Calculations on Sr2InTcO6 (P2_1/c) with DFT-r2SCAN yield a μ_Tc of 1.11 Bohr magnetons.
Calculations on K3CeF8 (Pm-3m) with DFT-r2SCAN yield a μ_Ce of -0.04 Bohr magnetons and a μ_F of 0.13 Bohr magnetons.
With DFT-r2SCAN, we obtain for Zr2V4Zn3C3 (C2/c) a μ_Zr of 0.08 Bohr magnetons.
Calculations on Rb3Ag2NiCl8 (P-3m1) with r2SCAN+U+rVV10 yield a μ_Ag of -0.12 Bohr magnetons and a μ_Ni of 1.51 Bohr magnetons.
With r2SCAN+rVV10, we obtain for SrEu2I6 (P-31m) a μ_Eu of 6.93 Bohr magnetons.
With DFT-r2SCAN, we obtain for Mn7InN2 (P4/mmm) a μ_In of -0.04 Bohr magnetons and a μ_N of -0.04 Bohr magnetons.
With r2SCAN+U, we obtain for Rb2LiTiF6 (Immm) a μ_Ti of 0.72 Bohr magnetons.
Calculations on KUBS4 (P2_1/m) with DFT-r2SCAN yield a μ_U of 1.92 Bohr magnetons.
With DFT-r2SCAN, we obtain for Ti2V2W3 (R-3m) a μ_Ti of 0.46 Bohr magnetons and a μ_V of 1.08 Bohr magnetons.
With r2SCAN+rVV10, we obtain for Tl2CdUS4 (P2/m) a μ_U of 1.91 Bohr magnetons.
Calculations on FeRhPdCu (F-43m) with DFT-r2SCAN yield a μ_Fe of 3.42 Bohr magnetons, a μ_Rh of 0.76 Bohr magnetons and a μ_Pd of 0.34 Bohr magnetons.
With r2SCAN+U, we obtain for Sr2MnPtO6 (I4/m) a μ_Mn of 2.87 Bohr magnetons and a μ_Pt of 0.11 Bohr magnetons.